LDA predicts that a film with its surfaces parallel to the (010) planes of Ga2AlAsSb2 (thickness ≈ 9 Å, indexed as {100} in the underlying tetragonal cell) has a CBM depth below vacuum of 4.1 eV.
HSE06@PBE gives the (010) surface of Ga2Al2P3As in Cm (5.9 Å film) a valence band maximum below the vacuum level of 6.1 eV.
MACE-MPA-0 (machine-learned potential) gives Ir at the Ru position (Ir_Ru) in RuNiSi4 in P4/mmm, #123 (1/4 substitution) a ΔE_sub of -0.5 eV.
PBE+D3(BJ) predicts that Cl substituting for S (site 5 of 5) in Mo4S5Se3 in Pm (10% Cl) has a unit cell dimension a of 5.521 angstrom, a b of 3.192 angstrom, a unit cell dimension c of 12.34 angstrom, an avg. dopant–NN distance (3 neighbors) of 2.495 angstrom and a per-atom volume change ΔV/V0 of -0.276 %.
PBEsol predicts that Cu in Fm-3m has a density of electronic states g(E) within roughly 0.4 eV on either side of the Fermi level of 0.326 states/eV per atom, an unscreened plasma energy averaged over polarisation directions of 9.106 eV and a direction-averaged ρλ of 6.540 10⁻¹⁶ Ω m². When Cu (Fm-3m) is measured, the plasma energy is 9 eV (approximate, Drude plasma energy).
HSEsol predicts that Li2TaNbO6 in C2 has a calculated Eg of 5.3 eV.
r2SCAN+D3(BJ) predicts that BaAgBi in P63/mmc, #194 has an E_form of -0.8 eV atom⁻¹.
revPBE predicts that rock-salt SnP has a density of electronic states g(E) within roughly 0.2 eV on either side of the Fermi level of 0.331 states/eV per atom and a mean carrier speed at the Fermi energy of 13.47 10⁵ m/s.